[r2SCAN meta-GGA] Co3Ta2Se8 (Pbam): NN Co–Se separation = 2.33 Å, NN Ta–Se separation = 2.54 Å
[r2SCAN meta-GGA] Mg3Cu8In (P3m1): minimum Cu–Cu interatomic distance = 2.43 Å, NN Mg–Cu separation = 2.84 Å, NN Cu–In separation = 2.88 Å
[r²SCAN+rVV10] CsGd2CuSe3S (No. 63): NN Cu–S separation = 2.35 Å, NN Cu–Se separation = 2.45 Å, NN Gd–S separation = 2.73 Å, NN Gd–Se separation = 2.84 Å, NN Cs–S separation = 3.37 Å
[r2SCAN meta-GGA] Ca2Pt4Ge3Bi (No. 115): NN Pt–Ge separation = 2.40 Å, NN Pt–Bi separation = 2.74 Å, NN Ca–Pt separation = 3.30 Å